First-principles data

compound & space group & functional & remark & formation energy [eV per atom] \\
\hline
Pt$_5$Cu$_4$ & I4/mmm, no. 139 & r2SCAN+SOC & doubtful: it includes the strain energy of another functional's geometry & -0.1 \\
Nb$_3$VSe$_8$ & Imm2, no. 44 & r2SCAN+D3(BJ) & doubtful & -1.0 \\
FeNiMn$_{12}$Pd$_2$ & Amm2, no. 38 & GGA-PBEsol & doubtful & 0.0 \\
W$_2$RuIr$_4$Cu & P3m1, no. 156 & r²SCAN & - & -0.1 \\
Nb$_6$Mo$_2$CoNi$_3$Cu$_4$ & Fmm2, no. 42 & GGA-PBEsol & - & 0.1 \\
In3Ga3SSe5 & Cm & DFT-LDA & doubtful: it includes the strain energy of another functional's geometry & -0.5 \\
NbTa$_2$NiAl$_8$ & Fmmm, no. 69 & GGA-PBEsol & - & -0.2 \\
Ir$_2$Rh$_7$ & P$\bar{3}$1m, no. 162 & HSE & doubtful: it includes the strain energy of another functional's geometry & 0.0 \\
Ti$_2$TaGe$_2$ & P4/mbm, no. 127 & PET-OMAD-S (machine-learned potential) & - & -0.7 \\
Y$_2$Au$_2$Bi & P4/mbm, no. 127 & GGA-PBEsol & - & -0.9 \\
Sr4HgPb2 & R-3m & HSE & doubtful: it includes the strain energy of another functional's geometry & -0.6 \\
Ba6HfZr3O14 & Amm2 & MACE-MPA-0 (machine-learned potential) & - & -3.3 \\